DFT results

Within transition-state theory on HSE06-D3(BJ)//r2SCAN+rVV10 with a ωB97M-V cluster correction, the reaction O-B(OMe)2* + H2O → O-B(OH)(OMe)* + MeOH (co-reactant's ligand exchange; following O-H* + B(OMe)3 → O-B(OMe)2* + MeOH; the grafted B is bonded to one O of the surface) on SiO$_{2}$(101) (α-cristobalite, 4.9 single silanols/nm²) (lateral cell size 1.63 nm²) (remark: r2SCAN+rVV10 missed its lab check on barriers; a higher saddle may lie on the way; the products lie above the transition state) is found to have a log10 of the rate of crossing the barrier in s⁻¹ (from the gas at 1 Torr, per free site, 100 °C) of -2.1, a log10 of the rate of crossing the barrier in s⁻¹ (from the gas at 1 Torr, per free site, 200 °C) of -1.5, a log10 of the rate of crossing the barrier in s⁻¹ (from the gas at 1 Torr, per free site, 300 °C) of -1.2, a log10 of the rate of crossing the barrier in s⁻¹ (from the gas at 1 Torr, per free site, 400 °C) of -0.9, a log10 of the rate constant of crossing the barrier in s⁻¹ (from the adsorbed state, 100 °C) of -0.2 and a log10 of the rate constant of crossing the barrier in s⁻¹ (from the adsorbed state, 200 °C) of 2.2.
Within transition-state theory on RPBE//r2SCAN+rVV10, the etch step (*NH)2(*O)SiF + HF(g) → (*NH)2SiF2 + *OH (HF breaking the Si-O back bond, with a neighbouring group of the surface as the proton's relay) on Si$_{2}$N$_{2}$O (amorphous, surface groups per nm²: 1.7 NH$_{2}$, 3.4 OH, 3.4 NH) (site: Si, initial bonds (Å): F 1.59, O 1.64, N 1.69, N 1.71, bond broken: 1.64 Å, cell area: 1.18 nm²) (remark: r2SCAN+rVV10 missed its lab check on barriers; its edge-sharing tetrahedra may be unusually reactive; one patch of a glass that a learned potential made; one site of one small amorphous model; the surface is metastable, as it has a lower form; this method's largest rise lies between other states) is found to have a log10 of the rate of crossing the barrier in s⁻¹ (from the gas at 1 Torr, per free site, 250 °C) of -6.0, a log10 of the rate of crossing the barrier in s⁻¹ (from the gas at 1 Torr, per free site, 600 °C) of -2.2, a log10 of the rate constant of crossing the barrier in s⁻¹ (from the adsorbed state, 25 °C) of -11.9, a log10 of the rate constant of crossing the barrier in s⁻¹ (from the adsorbed state, 250 °C) of -0.9 and a log10 of the rate constant of crossing the barrier in s⁻¹ (from the adsorbed state, 600 °C) of 5.0.
The reaction GeH3SiH3(g) + H* → SiH3* + GeH4(g) (exchange with a surface group; the molecule's Si atom gives one of its own H atoms to the leaving group, and takes the surface's) at a surface Si atom on H-terminated Si(111) (lateral cell size 1.15 nm²) was studied in transition-state theory on rev-vdW-DF2//r2SCAN+rVV10 (remark: not checked against measurements), where its log10 of the rate of crossing the barrier in s⁻¹ (from the gas at 1 Torr, per free site, 400 °C) equals -9.2, its log10 of the rate of crossing the barrier in s⁻¹ (from the gas at 1 Torr, per free site, 600 °C) equals -6.5, its log10 of the rate of crossing the barrier in s⁻¹ (from the gas at 1 Torr, per free site, 800 °C) equals -4.7, its log10 of the rate of crossing the barrier in s⁻¹ (from the gas at 1 Torr, per free site, 1000 °C) equals -3.5, its log10 of the rate constant of crossing the barrier in s⁻¹ (from the adsorbed state, 400 °C) equals -0.4 and its log10 of the rate constant of crossing the barrier in s⁻¹ (from the adsorbed state, 600 °C) equals 2.5.
The reaction O-SiH3* + H2O → O-SiH2(OH)* + H2 (co-reactant's ligand exchange; following O-H* + SiH3(NiPr2) → O-SiH3* + HNiPr2; the grafted Si is bonded to one O of the surface) on hydroxylated α-Al$_{2}$O$_{3}$(0001) with 15.3 bridging OH per nm² (lateral cell size 1.37 nm²) was studied in transition-state theory on HSE06-D3(BJ)//r2SCAN+rVV10 (remark: r2SCAN+rVV10 missed its lab check on barriers), where its log10 of the rate of crossing the barrier in s⁻¹ (from the gas at 1 Torr, per free site, 100 °C) equals -12.2, its log10 of the rate of crossing the barrier in s⁻¹ (from the gas at 1 Torr, per free site, 200 °C) equals -9.5, its log10 of the rate of crossing the barrier in s⁻¹ (from the gas at 1 Torr, per free site, 300 °C) equals -7.6, its log10 of the rate of crossing the barrier in s⁻¹ (from the gas at 1 Torr, per free site, 400 °C) equals -6.4, its log10 of the rate constant of crossing the barrier in s⁻¹ (from the adsorbed state, 100 °C) equals -9.8 and its log10 of the rate constant of crossing the barrier in s⁻¹ (from the adsorbed state, 200 °C) equals -5.4.
Within transition-state theory on rev-vdW-DF2//r2SCAN+rVV10, the etch step CHF3(g) → CHF2 (on 1 O) + F (on 1 Ge) (CHF3 breaking its C-F bond) on pristine rutile GeO$_{2}$(110) (1.07 nm² slab model) (remark: not checked against measurements; a lower path may exist; sensitive to the slab's thickness) is found to have a log10 of the rate of crossing the barrier in s⁻¹ (from the gas at 1 Torr, per free site, 25 °C) of -10.1, a log10 of the rate of crossing the barrier in s⁻¹ (from the gas at 1 Torr, per free site, 250 °C) of -5.3, a log10 of the rate of crossing the barrier in s⁻¹ (from the gas at 1 Torr, per free site, 600 °C) of -2.5, a log10 of the rate constant of crossing the barrier in s⁻¹ (from the adsorbed state, 25 °C) of -6.4, a log10 of the rate constant of crossing the barrier in s⁻¹ (from the adsorbed state, 250 °C) of 1.5 and a log10 of the rate constant of crossing the barrier in s⁻¹ (from the adsorbed state, 600 °C) of 5.7.
Within transition-state theory on r2SCAN+rVV10, the etch step Cl2(g) → Cl (on its neighbour Ge) + Cl (on the site's own Ge), with the surface's Ge-Ge (the named bond) parted (the first reaction of Cl2 near the Ge-Ge chain bond of (*Ge)(*GeF)GeF2; once the site has reacted with 1 F2) on Ge(110) with one F on each top Ge atom (A = 1.36 nm² per surface cell) (remark: this method missed its lab check on barriers; another bond may react more easily) is found to have a log10 of the rate of crossing the barrier in s⁻¹ (from the gas at 1 Torr, per free site, 25 °C) of 1.2, a log10 of the rate of crossing the barrier in s⁻¹ (from the gas at 1 Torr, per free site, 250 °C) of 1.6, a log10 of the rate of crossing the barrier in s⁻¹ (from the gas at 1 Torr, per free site, 600 °C) of 2.0, a log10 of the rate constant of crossing the barrier in s⁻¹ (from the adsorbed state, 25 °C) of 5.6, a log10 of the rate constant of crossing the barrier in s⁻¹ (from the adsorbed state, 250 °C) of 8.3 and a log10 of the rate constant of crossing the barrier in s⁻¹ (from the adsorbed state, 600 °C) of 9.7.
Within transition-state theory on rev-vdW-DF2//r2SCAN+rVV10, the ligand transfer F* + HI → I* + HF, which hands I to a top La atom (originally bonded to 9 F) on LaF$_{3}$(0001) surface (A = 1.33 nm² per surface cell) (remark: r2SCAN+rVV10 missed its lab check on barriers; a higher saddle may lie on the way; a lower path may exist; other bonds change too; the products lie above the transition state; the saddle may be that of another motion) is found to have a log10 of the rate of crossing the barrier in s⁻¹ (from the gas at 1 Torr, per free site, 150 °C) of 3.4, a log10 of the rate of crossing the barrier in s⁻¹ (from the gas at 1 Torr, per free site, 250 °C) of 3.2, a log10 of the rate of crossing the barrier in s⁻¹ (from the gas at 1 Torr, per free site, 350 °C) of 3.0, a log10 of the rate constant of crossing the barrier in s⁻¹ (from the adsorbed state, 150 °C) of 11.0, a log10 of the rate constant of crossing the barrier in s⁻¹ (from the adsorbed state, 250 °C) of 11.3 and a log10 of the rate constant of crossing the barrier in s⁻¹ (from the adsorbed state, 350 °C) of 11.4.
Within transition-state theory on rev-vdW-DF2//r2SCAN+rVV10, the etch step F2(g) → F (on a further Si) + F (on the site's own Si), with the surface's Ge-Si and Si-Ge parted (the first reaction of F2 near the Si-Si back bond of (*Ge)(*Si)SiF2; once the site has reacted with 1 F2) on Si0.5Ge0.5(100)-(2×1), with one F on each dimer atom (at a site with one Si that starts bonded to F at 1.59, F at 1.59, Si at 2.34 and Ge at 2.38 Å, 1.22 nm² cell) (remark: r2SCAN+rVV10 missed its lab check on barriers; another bond may react more easily; one random arrangement of the alloy; the saddle may be that of another motion) is found to have a log10 of the rate of crossing the barrier in s⁻¹ (from the gas at 1 Torr, per free site, 25 °C) of 4.5, a log10 of the rate of crossing the barrier in s⁻¹ (from the gas at 1 Torr, per free site, 250 °C) of 4.0 and a log10 of the rate of crossing the barrier in s⁻¹ (from the gas at 1 Torr, per free site, 600 °C) of 4.0.
Within transition-state theory on rev-vdW-DF2//r2SCAN+rVV10, the ligand transfer F* + TiCl4 → Cl* + TiFCl3, which hands Cl to a top Al atom (originally bonded to 5 F) on amorphous-state AlF$_{3}$ (A = 1.39 nm² per surface cell) (remark: r2SCAN+rVV10 missed its lab check on barriers; a lower path may exist; one site of one small amorphous model; the barrier may be largely the molecule's release from another site; the products lie above the transition state) is found to have a log10 of the rate of crossing the barrier in s⁻¹ (from the gas at 1 Torr, per free site, 150 °C) of -0.5, a log10 of the rate of crossing the barrier in s⁻¹ (from the gas at 1 Torr, per free site, 250 °C) of -0.2, a log10 of the rate of crossing the barrier in s⁻¹ (from the gas at 1 Torr, per free site, 350 °C) of 0.0, a log10 of the rate constant of crossing the barrier in s⁻¹ (from the adsorbed state, 150 °C) of 3.8, a log10 of the rate constant of crossing the barrier in s⁻¹ (from the adsorbed state, 250 °C) of 5.4 and a log10 of the rate constant of crossing the barrier in s⁻¹ (from the adsorbed state, 350 °C) of 6.5.
Within transition-state theory on r2SCAN+rVV10, the etch step *TiF + HCl(g) → *TiF-Cl + H (on 1 O) (HCl splitting its H-Cl bond) on fluorinated (110) facet of rutile-phase TiO$_{2}$ bearing 5.2 terminally bonded and 5.2 bridge-bonded fluorine atoms per nm² (A = 1.15 nm² per surface cell) (remark: not checked against measurements; sensitive to the slab's thickness; the surface is metastable, as it has a lower form) is found to have a log10 of the rate of crossing the barrier in s⁻¹ (from the gas at 1 Torr, per free site, 25 °C) of -19.8, a log10 of the rate of crossing the barrier in s⁻¹ (from the gas at 1 Torr, per free site, 250 °C) of -10.3, a log10 of the rate of crossing the barrier in s⁻¹ (from the gas at 1 Torr, per free site, 600 °C) of -5.2, a log10 of the rate constant of crossing the barrier in s⁻¹ (from the adsorbed state, 25 °C) of -14.0 and a log10 of the rate constant of crossing the barrier in s⁻¹ (from the adsorbed state, 250 °C) of -3.4.
Within transition-state theory on HSE06-D3(BJ)//r2SCAN+rVV10, the etch step (*N)2SiF2 + H2O(g) → (*N)SiF2(OH) + *NH (H2O breaking the Si-N back bond; once the site has reacted with 1 HF; the site also has a dative bond to *NH2) on β-Si3N4(0001) with 6.0 F and 6.0 NH per nm² (1.50 nm² cell) (remark: r2SCAN+rVV10 missed its lab check on barriers; a higher saddle may lie on the way; a lower path may exist) is found to have a log10 of the rate of crossing the barrier in s⁻¹ (from the gas at 1 Torr, per free site, 25 °C) of -12.9, a log10 of the rate of crossing the barrier in s⁻¹ (from the gas at 1 Torr, per free site, 250 °C) of -6.8, a log10 of the rate of crossing the barrier in s⁻¹ (from the gas at 1 Torr, per free site, 600 °C) of -3.6, a log10 of the rate constant of crossing the barrier in s⁻¹ (from the adsorbed state, 25 °C) of -8.6, a log10 of the rate constant of crossing the barrier in s⁻¹ (from the adsorbed state, 250 °C) of -0.4 and a log10 of the rate constant of crossing the barrier in s⁻¹ (from the adsorbed state, 600 °C) of 3.9.
The etch step (*Si)3CH + CH3(g) → (*Si)3C• + CH4(g) (CH3• taking H) on 4H-SiC(000-1), with one H on each top C atom (0.98 nm² cell) was studied in transition-state theory on HSE06-D3(BJ)//r2SCAN+rVV10 with a ωB97M-V cluster correction (remark: r2SCAN+rVV10 missed its lab check on barriers; on the hexagonally stacked one of this polytype's two terraces; semilocal DFT tends to lower or remove radicals' barriers), where its log10 of the rate of crossing the barrier in s⁻¹ (from the gas at 1 Torr, per free site, 25 °C) equals -1.5, its log10 of the rate of crossing the barrier in s⁻¹ (from the gas at 1 Torr, per free site, 250 °C) equals 0.8, its log10 of the rate of crossing the barrier in s⁻¹ (from the gas at 1 Torr, per free site, 600 °C) equals 2.2 and its log10 of the rate constant of crossing the barrier in s⁻¹ (from the adsorbed state, 25 °C) equals 3.9.